{"formula": "Ga₅InPAs₅", "sg": "Cm", "xc": "GFN1-xTB (tight binding)", "G_Hill [GPa]": 29.72, "aggregate Young's modulus Y (VRH) [GPa]": 76.72, "polycrystalline Poisson's ratio ν (Hill average)": 0.291, "estimated Vickers hardness (empirical correlation) [GPa]": 4.487, "aggregate compressional wave velocity VP [km s⁻¹]": 4.474, "transverse elastic wave velocity in the polycrystal [km s⁻¹]": 2.430}
{"formula": "PtAu7", "sg": "Fm-3m", "xc": "PET-OMat-S (machine-learned potential)", "G_Hill [GPa]": 15.92, "aggregate Young's modulus Y (VRH) [GPa]": 46.13, "C11 [GPa]": 160.6, "C12 [GPa]": 144.7, "C44 [GPa]": 25.29, "polycrystalline Poisson's ratio ν (Hill average)": 0.449}
{"formula": "InGa2PBi2", "sg": "P3m1", "xc": "PET-OMat-S (machine-learned potential)", "G_Hill [GPa]": 15.01, "aggregate Young's modulus Y (VRH) [GPa]": 39.74, "C11 [GPa]": 54.18, "C12 [GPa]": 26.51, "C13 [GPa]": 26.86, "C33 [GPa]": 72.69}
{"formula": "PtRu₅", "sg": "P6̄m2", "xc": "MACE-MPA-0 (machine-learned potential)", "G_Hill [GPa]": 174.5, "aggregate Young's modulus Y (VRH) [GPa]": 443.6, "C11 [GPa]": 611.0, "C12 [GPa]": 204.9, "C13 [GPa]": 179.9, "C33 [GPa]": 558.5}
{"formula": "Pt₂PbO₃", "sg": "Cmmm", "xc": "MACE-MPA-0 (machine-learned potential)", "G_Hill [GPa]": 24.35, "aggregate Young's modulus Y (VRH) [GPa]": 67.04, "polycrystalline Poisson's ratio ν (Hill average)": 0.377, "aggregate compressional wave velocity VP [km s⁻¹]": 3.319, "transverse elastic wave velocity in the polycrystal [km s⁻¹]": 1.477, "Debye temperature from elastic constants [K]": 196.9}
{"formula": "WC-type TaC", "xc": "PET-OMat-S (machine-learned potential)", "G_Hill [GPa]": 126.7, "aggregate Young's modulus Y (VRH) [GPa]": 329.3, "C11 [GPa]": 469.3, "C12 [GPa]": 168.2, "C13 [GPa]": 136.6, "C33 [GPa]": 659.0, "experimental value": "TaC (B1, Fm-3m): shear modulus = 220 GPa (300 K); TaC (Fm-3m): Young's modulus = 560 GPa"}
{"formula": "Sn₂Cu₃Ag₃", "sg": "P6̄m2", "xc": "MACE-MPA-0 (machine-learned potential)", "G_Hill [GPa]": 22.41, "aggregate Young's modulus Y (VRH) [GPa]": 61.32, "C11 [GPa]": 97.15, "C12 [GPa]": 62.13, "C13 [GPa]": 65.21, "C33 [GPa]": 127.1}
{"formula": "Sn₂GeSi₅", "sg": "Cmm2", "xc": "GFN1-xTB (tight binding)", "G_Hill [GPa]": 31.67, "aggregate Young's modulus Y (VRH) [GPa]": 82.67, "polycrystalline Poisson's ratio ν (Hill average)": 0.305, "estimated Vickers hardness (empirical correlation) [GPa]": 4.782, "aggregate compressional wave velocity VP [km s⁻¹]": 5.341, "transverse elastic wave velocity in the polycrystal [km s⁻¹]": 2.829}
{"formula": "NiCoFe₂", "sg": "Cmcm", "xc": "PET-OMat-S (machine-learned potential)", "G_Hill [GPa]": 60.50, "aggregate Young's modulus Y (VRH) [GPa]": 163.1}
{"formula": "cubic diamond (C)", "xc": "PET-OMAD-S (machine-learned potential)", "G_Hill [GPa]": 470.6, "aggregate Young's modulus Y (VRH) [GPa]": 1030, "C11 [GPa]": 958.8, "C12 [GPa]": 156.4, "C44 [GPa]": 523.5, "polycrystalline Poisson's ratio ν (Hill average)": 0.095, "experimental value": "shear modulus = 535.7 GPa (diamond, isotropic polycrystal average), Young's modulus = 1000 GPa (diamond), C11 = 1079 GPa (cubic, single crystal), C12 = 124 GPa (diamond, single crystal, 298 K, adiabatic), C44 = 550 GPa (diamond), Poisson's ratio = 0.07 (diamond, CVD)"}
{"formula": "HgCd₂S₂Se", "sg": "P3m1", "xc": "PET-OMat-S (machine-learned potential)", "G_Hill [GPa]": 16.32, "aggregate Young's modulus Y (VRH) [GPa]": 44.04, "C11 [GPa]": 75.48, "C12 [GPa]": 37.35, "C13 [GPa]": 32.48, "C33 [GPa]": 81.75}
{"formula": "Zn₄GeSi₃Sb₈", "sg": "P4̄", "xc": "MACE-MPA-0+D3(BJ) (machine-learned potential)", "G_Hill [GPa]": 17.86, "aggregate Young's modulus Y (VRH) [GPa]": 48.59, "C11 [GPa]": 71.02, "C12 [GPa]": 52.60, "C13 [GPa]": 51.32, "C33 [GPa]": 69.09}